Relaxed structures from a DFT study of P on Si's site next to S on O's site in SiO2 (P3221)

They can include metastable forms and reference structures, such as a clean host or a free molecule. Learned potentials proposed many of the starting structures, and made any amorphous part.

A periodic cell (O95PSSi47, charge +2, net moment 1 μB), relaxed in HSE06:
144
Lattice="-12.4556 4.3147 0 -2.4911 -12.9442 0 7.4733 4.3147 10.9336" pbc="T T T"
Si -11.152 -2.044 0.009
Si -3.688 -6.371 0.069
Si -1.219 -2.019 0.084
O -4.792 -10.325 0.631
O -12.201 -6.072 0.635
O -7.238 -6.152 0.709
O -2.259 -6.086 0.748
O -9.734 -1.779 0.716
O -4.764 -1.779 0.703
O -7.266 2.514 0.706
O -12.257 2.597 0.814
O -9.742 -6.848 1.05
O -12.228 -2.526 1.115
O -7.246 -2.521 1.114
O -9.766 1.79 1.072
O -4.76 1.852 1.08
S -2.118 -11.807 1.22
O -4.747 -6.823 1.192
O -2.288 -2.457 1.2
Si -11.085 -6.577 1.843
Si -1.176 -6.558 1.846
Si -3.755 -2.285 1.85
Si -8.659 -2.243 1.826
Si -6.187 2.057 1.815
Si -4.026 -10.817 1.919
Si -6.195 -6.593 1.859
Si -11.143 2.036 1.858
O -6.652 -7.981 2.543
O -11.685 -7.911 2.478
O -1.661 -7.945 2.528
O -4.232 -3.686 2.478
O -9.146 -3.608 2.533
O 0.824 -3.649 2.524
O -6.623 0.677 2.514
O -2.068 0.792 2.56
O -3.504 -9.72 2.911
O -11.033 -5.38 2.888
O -8.516 -1.091 2.947
O -6.07 3.208 2.934
O -6.116 -5.444 2.985
O -1.035 -5.436 2.988
O -3.699 -1.189 3.042
O 1.508 -1.143 2.993
Si -10.082 -4.29 3.645
Si -5.141 -4.342 3.642
Si -7.562 0.001 3.644
Si -7.608 -8.658 3.656
Si -2.576 -8.603 3.672
Si -0.095 -4.323 3.671
Si -2.815 -0.057 3.744
Si -10.025 4.299 3.68
O -8.538 -7.542 4.349
O -8.483 1.127 4.339
O 1.479 1.098 4.35
O -3.569 -7.555 4.356
O -11.024 -3.205 4.361
O -6.035 -3.212 4.359
O -1.028 -3.203 4.351
O -3.733 0.98 4.542
O -9.183 -5.034 4.749
O -4.184 -5.028 4.746
O -1.663 -0.675 4.675
O -1.663 -9.351 4.754
O 0.857 -4.991 4.785
O -6.642 -0.688 4.777
O -4.197 3.562 4.766
O -9.036 3.655 4.764
Si -1.138 -2.008 5.423
Si -8.675 -6.384 5.463
Si -3.7 -6.38 5.464
Si 1.314 -6.366 5.486
Si -6.148 -2.054 5.468
Si 1.322 2.244 5.49
Si -8.611 2.261 5.475
Si -3.722 2.242 5.554
O -2.265 -6.132 6.142
O 0.293 -1.707 6.091
O -2.236 2.494 6.116
O -7.251 -6.097 6.16
O -9.715 -1.816 6.208
O -4.721 -1.794 6.18
O -7.202 2.476 6.224
O 2.735 2.52 6.205
O -4.763 -6.837 6.592
O 0.237 -6.823 6.592
O -7.2 -2.514 6.609
O 2.749 -2.494 6.571
O -2.184 -2.418 6.578
O 0.239 1.771 6.579
O -7.233 6.09 6.591
O -4.704 1.886 6.777
Si 1.307 -2.222 7.239
Si -6.192 -6.559 7.277
Si -1.201 -6.573 7.27
Si -8.633 -2.287 7.296
Si -3.615 -2.224 7.265
Si 3.809 2.038 7.313
Si -1.191 2.051 7.268
Si -6.168 2.107 7.396
O -4.018 -3.654 7.923
O 0.771 -3.596 7.891
O -1.669 -7.937 7.984
O -9.09 -3.643 8.034
O -1.701 0.695 7.973
O 3.318 0.676 8.01
O -4.208 5.069 8.044
O -6.614 0.725 8.132
O 3.979 -5.459 8.449
O -1.108 -5.391 8.366
O -6.023 -5.347 8.361
O -3.55 -1.123 8.449
O 1.424 -1.106 8.395
O -1.07 3.22 8.37
O 3.977 3.181 8.444
O -6.117 3.287 8.488
Si -4.953 -4.357 8.996
Si -0.155 -4.274 9.021
Si 2.392 -8.632 9.13
Si -7.619 0.005 9.134
Si -2.607 0.017 9.116
Si 2.369 -0.019 9.115
Si -0.125 4.31 9.086
Si -5.125 4.361 9.169
O -1.071 -3.167 9.747
O -5.839 -3.056 9.65
O 1.438 -7.508 9.784
O -3.559 1.1 9.832
O 1.441 1.083 9.828
O -1.064 5.432 9.776
O -6.034 5.466 9.909
O 3.939 -3.306 9.968
O 0.791 -4.969 10.134
O -4.174 -4.992 10.233
O 3.3 -0.751 10.214
O -1.66 -0.658 10.238
O -4.169 3.636 10.243
O 0.794 3.611 10.21
O -6.637 -0.785 10.304
O 5.813 3.688 10.31
Si 1.231 -6.327 10.848
P -5.98 -2.054 10.775
Si -1.165 -2.04 10.89
Si 1.288 2.254 10.926
Si -1.197 6.552 10.917

A periodic cell (O95PSSi47, charge +1), relaxed in HSE06:
144
Lattice="-12.4556 4.3147 0 -2.4911 -12.9442 0 7.4733 4.3147 10.9336" pbc="T T T"
Si -3.677 -6.368 0.057
Si -1.229 -2.078 0.067
O -12.15 -6.051 0.586
O -4.786 -10.28 0.652
O -7.231 -6.144 0.704
O -9.739 -1.796 0.702
O -4.766 -1.778 0.707
O -7.25 2.536 0.7
O -2.258 -6.071 0.753
O -12.256 2.468 0.777
S -2.135 -11.793 1.131
O -9.726 -6.839 1.087
O -12.233 -2.536 1.103
O -7.249 -2.531 1.1
O -9.738 1.798 1.069
O -4.755 1.85 1.078
O -4.744 -6.814 1.176
O -2.294 -2.508 1.193
Si -11.116 -6.56 1.817
Si -1.177 -6.563 1.846
Si -8.663 -2.254 1.813
Si -3.746 -2.283 1.848
Si -11.131 2.013 1.839
Si -6.176 2.064 1.809
Si -3.898 -10.821 1.862
Si -6.189 -6.593 1.851
O -6.657 -7.974 2.537
O -11.679 -7.9 2.482
O -1.676 -7.935 2.534
O -4.244 -3.672 2.489
O -9.147 -3.616 2.524
O -11.558 0.632 2.538
O -6.632 0.684 2.502
O -2.021 0.808 2.521
O -3.575 -9.683 2.921
O -11.047 -5.372 2.884
O -8.512 -1.1 2.929
O -6.059 3.205 2.942
O -6.107 -5.449 2.984
O -1.007 -5.436 2.98
O -3.662 -1.173 3.021
O 1.497 -1.155 2.967
Si -10.085 -4.3 3.636
Si -5.143 -4.342 3.648
Si -7.564 -0.005 3.629
Si -10.045 4.297 3.649
Si -7.596 -8.659 3.657
Si -2.605 -8.618 3.659
Si -0.06 -4.328 3.664
Si -2.761 -0.028 3.691
O -0.991 -3.189 4.315
O -8.497 1.102 4.334
O -8.519 -7.549 4.369
O -3.557 -7.546 4.376
O -11.004 -3.201 4.366
O -6.053 -3.225 4.365
O 1.468 1.058 4.382
O -3.695 0.989 4.505
O -1.633 -0.661 4.65
O -1.674 -9.367 4.733
O -9.174 -5.04 4.734
O -4.18 -5.021 4.75
O -9.045 3.633 4.725
O 0.857 -4.997 4.807
O -6.638 -0.697 4.757
O -4.181 3.566 4.766
Si -1.124 -1.999 5.391
Si -8.666 -6.379 5.468
Si -3.694 -6.372 5.475
Si 1.322 -6.373 5.499
Si -6.154 -2.057 5.467
Si -3.706 2.232 5.531
Si 1.317 2.236 5.475
Si -8.621 2.254 5.453
O 0.293 -1.707 6.093
O -2.236 2.492 6.132
O -7.248 -6.078 6.173
O -2.261 -6.116 6.155
O -9.718 -1.817 6.235
O -4.724 -1.804 6.17
O -7.207 2.46 6.197
O 2.736 2.525 6.176
O -2.184 -2.43 6.523
O -4.761 -6.817 6.605
O 0.237 -6.837 6.594
O -7.207 -2.507 6.606
O 2.745 -2.496 6.56
O 0.249 1.79 6.595
O -7.231 6.109 6.594
O -4.708 1.846 6.729
Si -3.602 -2.242 7.238
Si 1.309 -2.219 7.237
Si -1.196 -6.571 7.275
Si -6.186 -6.525 7.297
Si -8.629 -2.287 7.321
Si -1.183 2.059 7.277
Si 3.801 2.061 7.298
Si -6.165 2.077 7.36
O -3.984 -3.677 7.892
O 0.771 -3.584 7.906
O -1.667 -7.936 7.983
O -9.081 -3.651 8.045
O -1.675 0.701 7.991
O 3.321 0.696 8.003
O -6.615 0.707 8.107
O -4.203 5.098 8.059
O -1.092 -5.392 8.371
O -6.015 -5.309 8.368
O -3.514 -1.13 8.408
O 1.436 -1.095 8.384
O -1.075 3.232 8.378
O 3.937 3.223 8.409
O -6.089 3.265 8.438
O 3.99 -5.461 8.469
Si -4.947 -4.302 9.002
Si -0.146 -4.276 9.037
Si 2.389 -8.641 9.135
Si -2.597 0.003 9.109
Si 2.381 -0.009 9.106
Si -5.126 4.343 9.149
Si -0.123 4.32 9.089
Si -7.584 -0.01 9.156
O -5.753 -2.97 9.605
O 1.465 -7.505 9.808
O -1.073 -3.178 9.767
O -3.56 1.082 9.818
O 1.449 1.089 9.822
O -1.049 5.451 9.775
O -6.083 5.397 9.891
O 3.964 -3.288 9.95
O 0.8 -4.971 10.141
O -4.161 -4.97 10.225
O -1.661 -0.669 10.24
O 3.309 -0.742 10.204
O -4.167 3.614 10.219
O 0.793 3.613 10.211
O -6.605 -0.753 10.313
O 5.776 3.599 10.278
P -6.003 -2.062 10.818
Si 1.269 -6.317 10.874
Si -1.171 -2.047 10.909
Si -3.685 2.252 10.928
Si 1.291 2.256 10.923
Si -1.184 6.581 10.911

A periodic cell (O95PSSi47, charge -1), relaxed in HSE06:
144
Lattice="-12.4556 4.3147 0 -2.4911 -12.9442 0 7.4733 4.3147 10.9336" pbc="T T T"
Si -6.177 -2.06 0.028
Si -1.208 -2.002 0.126
O -12.271 -6.031 0.501
O -4.748 -10.439 0.732
O -9.795 -1.73 0.708
O -12.172 2.348 0.718
O -7.283 2.579 0.695
O -7.325 -6.141 0.78
O -2.313 -6.052 0.803
O -4.789 -1.774 0.793
O -9.846 -6.878 1.015
O -4.807 -6.875 1.021
O -4.811 1.834 0.984
O -12.275 -2.515 1.1
O -7.3 -2.51 1.092
O -9.701 1.692 1.108
O -2.269 -2.328 1.299
Si -11.286 -6.545 1.68
Si -6.185 -6.632 1.808
Si -8.715 -2.217 1.804
S 0.125 0.766 1.763
Si -6.19 2.069 1.762
Si -1.22 -6.583 1.861
Si -3.743 -2.239 1.934
Si -11.11 1.929 1.85
Si -3.937 -10.978 2.056
O -11.794 -7.879 2.414
O -6.626 -8.005 2.52
O -1.701 -7.951 2.545
O -4.158 -3.691 2.509
O -9.196 -3.59 2.49
O -11.596 0.542 2.511
O -6.655 0.689 2.463
O -11.101 -5.374 2.787
O -3.685 -9.625 2.939
O -6.003 -5.498 2.94
O -8.547 -1.07 2.926
O -2.584 1.133 2.879
O -6.046 3.192 2.905
O -1.056 -5.473 3.017
O 1.56 -1.339 3.051
O -3.785 -1.192 3.158
Si -7.537 -8.729 3.635
Si -10.129 -4.351 3.561
Si -5.09 -4.375 3.638
Si -7.56 0.007 3.616
Si -10.132 4.304 3.574
Si -2.644 -8.661 3.651
Si -0.089 -4.366 3.665
Si -2.947 -0.025 3.901
O -6.043 -3.264 4.304
O -1.005 -3.223 4.326
O -8.412 -7.635 4.424
O -3.505 -7.548 4.449
O -11.013 -3.262 4.355
O -8.433 1.117 4.38
O 1.476 0.965 4.529
O -9.183 -5.131 4.607
O -4.095 3.409 4.648
O -9.002 3.698 4.575
O -1.677 -9.415 4.7
O -6.617 -0.74 4.688
O -1.702 -0.71 4.679
O -4.179 -5.037 4.792
O 0.844 -5.039 4.794
O -3.869 0.731 4.996
Si -8.655 -6.407 5.432
Si -6.162 -2.1 5.415
Si -1.188 -2.047 5.413
Si -8.592 2.381 5.375
Si -3.713 -6.389 5.537
Si 1.305 -6.423 5.472
Si 1.329 2.231 5.493
Si -3.719 2.202 5.639
O -7.17 2.76 6.049
O 0.224 -1.754 6.129
O -7.271 -6.024 6.165
O -4.759 -1.881 6.166
O -9.751 -1.846 6.216
O -2.215 2.467 6.158
O 2.747 2.589 6.181
O -2.319 -6.083 6.282
O 0.195 -6.887 6.539
O -7.251 -2.553 6.509
O -2.253 -2.539 6.525
O 2.767 -2.338 6.502
O -4.828 -6.84 6.623
O -7.237 6.117 6.557
O 0.289 1.849 6.666
O -4.717 2.196 6.896
Si 1.33 -2.178 7.218
Si -1.177 -6.563 7.31
Si -6.244 -6.488 7.323
Si -8.627 -2.279 7.289
Si -3.653 -2.258 7.275
Si -1.158 2.085 7.313
Si 3.812 2.093 7.285
Si -6.265 2.304 7.296
O -6.864 0.891 7.743
O 0.898 -3.558 7.941
O -1.628 -7.924 8.036
O -9.068 -3.641 8.019
O 3.312 0.734 7.988
O -4.093 -3.584 8.078
O -1.608 0.738 8.06
O -4.342 5.158 8.081
O -3.483 -1.042 8.312
O -0.953 -5.387 8.383
O 4.019 -5.419 8.375
O -6.064 -5.29 8.382
O 1.41 -1.032 8.351
O 3.984 3.228 8.415
O -1.083 3.282 8.393
O -6.293 3.371 8.501
Si -7.439 0.022 8.962
Si 2.427 -8.616 9.135
Si -0.021 -4.268 9.069
Si -5.126 -4.223 9.148
Si -2.594 0.025 9.114
Si 2.403 -0.005 9.092
Si -0.11 4.337 9.118
Si -5.252 4.4 9.186
O -6.11 -0.627 9.634
O 1.473 -7.49 9.772
O -0.99 -3.191 9.776
O -6.062 -3.086 9.795
O -3.535 1.119 9.824
O -1.035 5.466 9.79
O 4.143 -3.355 9.939
O 1.509 1.07 9.891
O 6.26 1.112 9.978
O 3.348 -0.818 10.11
O 0.924 -4.953 10.175
O -1.686 -0.698 10.232
O -4.259 3.618 10.192
O 0.808 3.598 10.22
O -4.274 -4.994 10.281
O 5.822 3.641 10.272
P -6.298 -1.806 10.786
Si 1.342 -6.339 10.903
Si -1.23 -2.079 10.921
Si 3.826 -2.124 10.924
Si -3.735 2.281 10.921
Si -1.223 6.59 10.931

A periodic cell (O95PSSi47, charge +2, net moment 1 μB), relaxed in DD-r2SCAN (41.7% exact exchange):
144
Lattice="-12.2604 4.2471 0 -2.4521 -12.7414 0 7.3562 4.2471 10.7833" pbc="T T T"
Si -10.96 -1.991 0.01
Si -3.605 -6.247 0.068
Si -1.185 -1.978 0.078
O -4.67 -10.16 0.592
O -11.952 -5.978 0.597
O -7.062 -6.046 0.654
O -2.167 -5.982 0.706
O -9.528 -1.75 0.665
O -4.637 -1.747 0.656
O -7.094 2.479 0.654
O -12.012 2.527 0.755
O -9.525 -6.733 1.079
O -11.981 -2.493 1.142
O -7.078 -2.484 1.134
O -9.55 1.753 1.099
O -4.632 1.821 1.101
S -2.04 -11.617 1.209
O -4.615 -6.721 1.21
O -2.205 -2.426 1.219
Si -10.887 -6.494 1.823
Si -6.074 -6.509 1.828
Si -1.137 -6.478 1.826
Si -3.678 -2.268 1.822
Si -8.504 -2.231 1.799
Si -10.947 1.972 1.829
Si -6.07 2.004 1.789
Si -3.963 -10.662 1.894
O -11.504 -7.827 2.415
O -4.182 -3.663 2.411
O -6.537 0.627 2.444
O -6.565 -7.893 2.465
O -1.658 -7.865 2.451
O -9.019 -3.594 2.458
O -11.458 0.609 2.463
O -2.04 0.731 2.477
O -3.491 -9.599 2.925
O -10.879 -5.332 2.891
O -8.401 -1.116 2.943
O -5.991 3.119 2.931
O -6.033 -5.396 2.975
O -1.033 -5.396 2.993
O -3.659 -1.204 3.029
O 1.466 -1.159 2.975
Si -7.511 -8.512 3.601
Si -2.563 -8.464 3.622
Si -5.082 -4.27 3.592
Si -0.112 -4.255 3.627
Si -9.943 -4.217 3.598
Si -7.464 0 3.594
Si -9.886 4.228 3.626
Si -2.792 -0.051 3.686
O -8.432 -7.372 4.235
O -8.375 1.144 4.244
O 1.435 1.12 4.242
O -3.529 -7.384 4.261
O -10.868 -3.105 4.264
O -5.967 -3.121 4.259
O -1.031 -3.11 4.253
O -3.695 1.03 4.418
O -1.654 -9.16 4.724
O -9.053 -4.903 4.73
O -4.137 -4.897 4.722
O -6.552 -0.635 4.748
O -1.664 -0.62 4.655
O -8.917 3.633 4.736
O -4.152 3.571 4.746
O 0.826 -4.866 4.769
Si -1.102 -1.951 5.349
Si -8.521 -6.259 5.384
Si -3.621 -6.247 5.392
Si 1.315 -6.24 5.417
Si -6.031 -1.999 5.392
Si -8.459 2.243 5.4
Si 1.318 2.23 5.407
Si -3.648 2.241 5.47
O -7.083 -6.008 6.033
O -2.173 -6.025 6.021
O 0.342 -1.676 5.972
O -2.155 2.461 5.992
O -9.507 -1.785 6.091
O -4.589 -1.764 6.051
O -7.034 2.438 6.093
O 2.743 2.477 6.077
O -4.632 -6.725 6.542
O 0.288 -6.718 6.545
O 2.758 -2.461 6.524
O -2.091 -2.383 6.529
O 0.282 1.738 6.516
O -7.066 5.99 6.532
O -7.029 -2.477 6.557
O -4.579 1.85 6.706
Si 1.303 -2.209 7.139
Si -6.076 -6.478 7.177
Si -1.163 -6.491 7.17
Si -8.474 -2.278 7.199
Si -3.536 -2.213 7.164
Si -1.158 1.998 7.161
Si 3.768 1.981 7.208
Si -6.049 2.045 7.283
O 0.738 -3.578 7.746
O -1.663 -7.855 7.831
O -3.967 -3.638 7.778
O -1.696 0.644 7.82
O -8.959 -3.635 7.886
O 3.249 0.62 7.857
O -4.156 4.947 7.898
O -6.522 0.662 7.965
O -5.952 -5.296 8.28
O -1.111 -5.346 8.291
O 1.38 -1.13 8.317
O -1.075 3.128 8.288
O 3.905 -5.423 8.378
O -3.515 -1.145 8.365
O 3.894 3.091 8.361
O -6.034 3.184 8.4
Si -4.894 -4.288 8.873
Si -0.176 -4.206 8.897
Si 2.338 -8.504 9.004
Si -7.508 -0.002 9.005
Si -2.587 0.017 8.986
Si 2.312 -0.018 8.987
Si -0.146 4.243 8.957
Si -5.068 4.287 9.039
O -5.753 -2.972 9.484
O 1.402 -7.357 9.611
O -1.076 -3.077 9.58
O 1.4 1.111 9.65
O -1.067 5.388 9.601
O -3.526 1.119 9.662
O -5.977 5.409 9.723
O 3.874 -3.212 9.792
O 0.762 -4.849 10.029
O -4.126 -4.874 10.128
O 3.232 -0.693 10.113
O -1.649 -0.606 10.127
O -4.126 3.618 10.144
O 0.763 3.599 10.105
O -6.521 -0.733 10.184
O 5.71 3.663 10.2
P -5.854 -1.994 10.615
Si 1.23 -6.207 10.696
Si -1.122 -1.981 10.739
Si 1.286 2.245 10.773
Si -1.157 6.472 10.766

A periodic cell (O95PSSi47, charge +1), relaxed in DD-r2SCAN (41.7% exact exchange):
144
Lattice="-12.2604 4.2471 0 -2.4521 -12.7414 0 7.3562 4.2471 10.7833" pbc="T T T"
Si -10.97 -2.008 0.001
Si -3.6 -6.248 0.058
Si -1.196 -2.023 0.07
O -4.666 -10.127 0.607
O -11.909 -5.975 0.551
O -7.061 -6.045 0.65
O -2.17 -5.97 0.709
O -9.537 -1.765 0.659
O -4.642 -1.75 0.663
O -12.012 2.417 0.725
O -7.086 2.499 0.655
O -9.517 -6.723 1.115
O -11.99 -2.504 1.134
O -7.084 -2.494 1.126
O -9.529 1.755 1.099
O -4.634 1.815 1.102
S -2.045 -11.607 1.165
O -4.616 -6.715 1.198
O -2.21 -2.465 1.222
Si -3.836 -10.68 1.834
Si -10.921 -6.483 1.801
Si -6.073 -6.513 1.821
Si -1.144 -6.485 1.826
Si -3.673 -2.267 1.827
Si -8.511 -2.243 1.792
Si -10.938 1.952 1.818
Si -6.065 2.008 1.787
O -11.485 -7.824 2.431
O -4.193 -3.654 2.422
O -6.551 0.632 2.437
O -2.012 0.746 2.448
O -6.573 -7.889 2.463
O -1.68 -7.856 2.456
O -9.024 -3.604 2.454
O -11.4 0.578 2.477
O -3.559 -9.575 2.924
O -10.902 -5.323 2.884
O -8.4 -1.128 2.933
O -5.984 3.112 2.942
O -6.03 -5.403 2.973
O -1.016 -5.396 2.987
O -3.636 -1.192 3.018
O 1.462 -1.176 2.96
Si -7.503 -8.517 3.607
Si -2.596 -8.487 3.606
Si -5.086 -4.275 3.597
Si -0.088 -4.261 3.622
Si -9.955 -4.228 3.59
Si -7.468 -0.009 3.586
Si -2.752 -0.025 3.644
Si -9.899 4.223 3.606
O -1.005 -3.1 4.221
O -8.39 1.114 4.248
O -8.418 -7.382 4.259
O -3.528 -7.387 4.279
O -10.857 -3.102 4.268
O -5.983 -3.137 4.265
O 1.43 1.073 4.292
O -3.671 1.03 4.4
O -1.644 -0.611 4.636
O -1.669 -9.182 4.702
O -9.057 -4.912 4.718
O -4.136 -4.9 4.724
O -6.549 -0.647 4.734
O -8.92 3.606 4.709
O -4.14 3.57 4.749
O 0.82 -4.872 4.789
Si -1.096 -1.946 5.323
Si -8.52 -6.256 5.391
Si -3.622 -6.25 5.401
Si 1.316 -6.247 5.429
Si -6.04 -2.008 5.393
Si -8.469 2.229 5.39
Si 1.312 2.223 5.401
Si -3.635 2.231 5.456
O -7.087 -5.989 6.048
O -2.177 -6.02 6.034
O -4.597 -1.78 6.047
O 0.338 -1.682 5.973
O -2.154 2.458 6.007
O -9.514 -1.786 6.114
O -7.041 2.41 6.082
O 2.743 2.491 6.057
O 0.283 -6.732 6.547
O 2.75 -2.467 6.521
O -2.095 -2.4 6.484
O 0.292 1.763 6.542
O -7.07 6.005 6.54
O -4.639 -6.713 6.552
O -7.042 -2.479 6.553
O -4.58 1.822 6.678
Si -3.528 -2.231 7.146
Si 1.299 -2.211 7.141
Si -1.164 -6.493 7.177
Si -6.078 -6.449 7.197
Si -8.475 -2.28 7.221
Si -1.153 2.007 7.175
Si 3.755 2.001 7.198
Si -6.047 2.013 7.265
O -1.663 -7.858 7.834
O -3.942 -3.658 7.763
O 0.732 -3.571 7.763
O 3.243 0.637 7.849
O -1.673 0.65 7.839
O -8.961 -3.641 7.897
O -4.16 4.972 7.913
O -6.513 0.64 7.962
O -1.103 -5.351 8.298
O -5.947 -5.264 8.288
O -3.482 -1.149 8.329
O 1.382 -1.122 8.309
O -1.086 3.142 8.301
O 3.854 3.122 8.338
O 3.913 -5.424 8.392
O -6.019 3.165 8.368
Si -4.898 -4.238 8.886
Si -0.176 -4.21 8.916
Si 2.327 -8.51 9.012
Si -7.476 -0.023 9.034
Si -2.58 0.005 8.983
Si 2.315 -0.012 8.98
Si -5.075 4.273 9.028
Si -0.148 4.251 8.965
O -5.69 -2.9 9.448
O 1.413 -7.352 9.631
O -1.086 -3.089 9.6
O 1.403 1.113 9.649
O -1.055 5.406 9.604
O -3.528 1.105 9.652
O -6.022 5.354 9.717
O 3.893 -3.202 9.777
O 0.762 -4.852 10.043
O -4.122 -4.856 10.127
O 3.236 -0.691 10.102
O -1.65 -0.616 10.131
O -4.129 3.6 10.128
O 0.759 3.598 10.11
O -6.509 -0.718 10.208
O 5.667 3.588 10.18
Si 1.258 -6.2 10.723
P -5.892 -2.019 10.672
Si -1.134 -1.988 10.758
Si 1.287 2.243 10.774
Si -1.151 6.497 10.765

A periodic cell (O95PSSi47, charge -1), relaxed in DD-r2SCAN (41.7% exact exchange):
144
Lattice="-12.2604 4.2471 0 -2.4521 -12.7414 0 7.3562 4.2471 10.7833" pbc="T T T"
Si -3.572 -6.304 0.001
Si -6.074 -2.003 0.035
Si -8.562 2.254 -0.001
Si -1.179 -1.962 0.139
O -12.054 -5.959 0.487
O -4.65 -10.277 0.701
O -7.154 -6.049 0.723
O -9.59 -1.706 0.665
O -4.668 -1.749 0.748
O -11.94 2.255 0.678
O -7.14 2.541 0.654
O -2.211 -5.956 0.758
O -9.651 -6.766 1.048
O -4.713 1.785 0.987
O -4.669 -6.775 1.064
O -12.023 -2.491 1.138
O -7.137 -2.48 1.129
O -9.502 1.632 1.127
O -2.195 -2.31 1.329
Si -11.102 -6.478 1.676
S 0.101 0.668 1.728
Si -6.095 1.998 1.734
Si -6.073 -6.563 1.784
Si -1.177 -6.507 1.848
Si -8.568 -2.215 1.788
Si -10.917 1.846 1.834
Si -3.677 -2.237 1.911
Si -3.886 -10.846 2.02
O -6.556 -7.937 2.431
O -11.613 -7.816 2.365
O -4.125 -3.682 2.442
O -9.082 -3.587 2.419
O -6.584 0.62 2.389
O -1.697 -7.869 2.48
O -11.42 0.468 2.469
O -10.965 -5.338 2.803
O -2.589 1.072 2.8
O -3.632 -9.539 2.938
O -5.938 -5.472 2.948
O -8.445 -1.107 2.939
O -5.973 3.074 2.909
O -1.056 -5.437 3.03
O 1.533 -1.378 3.043
O -3.757 -1.227 3.151
Si -10.004 -4.286 3.522
Si -10.003 4.218 3.534
Si -7.45 -8.602 3.58
Si -2.626 -8.532 3.607
Si -5.039 -4.324 3.593
Si -0.107 -4.31 3.638
Si -7.466 -0.009 3.573
Si -2.947 -0.037 3.857
O -5.981 -3.198 4.217
O -1.01 -3.143 4.239
O -8.317 -7.478 4.306
O -3.494 -7.404 4.348
O -10.871 -3.165 4.261
O -8.318 1.127 4.295
O 1.414 0.983 4.433
O -9.069 -5.007 4.601
O -4.044 3.41 4.628
O -8.897 3.671 4.575
O -1.669 -9.223 4.69
O -6.525 -0.706 4.66
O -1.71 -0.672 4.663
O -4.131 -4.926 4.764
O 0.806 -4.923 4.798
O -3.859 0.753 4.913
Si -6.039 -2.062 5.343
Si -1.152 -2 5.348
Si -8.442 2.354 5.317
Si -8.508 -6.294 5.358
Si 1.307 -6.307 5.414
Si 1.321 2.213 5.427
Si -3.641 -6.278 5.465
Si -3.651 2.192 5.575
O -7.009 2.717 5.945
O -7.105 -5.949 6.043
O -4.614 -1.871 6.032
O 0.275 -1.718 6.009
O -2.137 2.417 6.041
O -2.22 -6.012 6.144
O -9.53 -1.828 6.093
O 2.756 2.539 6.061
O 0.261 -6.794 6.517
O -7.063 -2.521 6.479
O -2.153 -2.514 6.493
O 2.774 -2.32 6.469
O -7.071 6.004 6.512
O -4.702 -6.731 6.586
O 0.332 1.819 6.625
O -4.599 2.174 6.855
Si 1.322 -2.172 7.127
Si -1.141 -6.501 7.216
Si -6.136 -6.413 7.233
Si -8.461 -2.275 7.198
Si -3.575 -2.264 7.183
Si -1.129 2.021 7.219
Si 3.769 2.029 7.189
Si -6.149 2.247 7.202
O -6.753 0.83 7.589
O 0.845 -3.55 7.794
O 3.237 0.674 7.844
O -1.633 -7.86 7.888
O -8.934 -3.634 7.881
O -4.058 -3.584 7.941
O -1.611 0.668 7.903
O -4.299 5.033 7.946
O -3.461 -1.081 8.247
O -0.977 -5.355 8.316
O 3.949 -5.374 8.302
O -6.015 -5.243 8.314
O 1.369 -1.07 8.287
O 3.896 3.134 8.336
O -1.102 3.176 8.327
O -6.226 3.269 8.425
Si -7.342 0.031 8.832
Si -0.062 -4.207 8.945
Si 2.369 -8.491 9.012
Si -5.086 -4.158 9.036
Si -2.581 0.015 8.991
Si 2.334 -0.002 8.977
Si -0.147 4.264 8.999
Si -5.203 4.324 9.071
O 1.436 -7.335 9.593
O -1.017 -3.11 9.609
O -5.995 -2.988 9.631
O -6.029 -0.561 9.555
O -1.053 5.426 9.607
O 4.046 -3.241 9.746
O -3.503 1.133 9.658
O 1.446 1.107 9.707
O 6.121 1.127 9.811
O 3.265 -0.742 10.042
O 0.88 -4.836 10.07
O -1.679 -0.649 10.132
O -4.222 3.591 10.104
O 0.755 3.591 10.137
O -4.252 -4.881 10.196
O 5.704 3.611 10.173
Si 1.322 -6.224 10.747
P -6.191 -1.75 10.655
Si -1.199 -2.028 10.775
Si -3.661 2.259 10.78
